Calculated properties

With DFT (r2SCAN), we obtain for Mg$_{2}$CoGe (P6$_{3}$/mmc) an optical reflectivity R at 450 nm of 44 %, an optical reflectivity R at 550 nm of 44 %, an optical reflectivity R at 633 nm of 57 % and an optical reflectivity R at 650 nm of 57 %.

With DFT (r2SCAN), we obtain for Cs$_{3}$Sr(BO$_{3}$)$_{2}$ (P$\bar{3}$m1) an optical reflectivity R at 450 nm of 6 %, an optical reflectivity R at 550 nm of 5 %, an optical reflectivity R at 633 nm of 4 % and an optical reflectivity R at 650 nm of 4 %.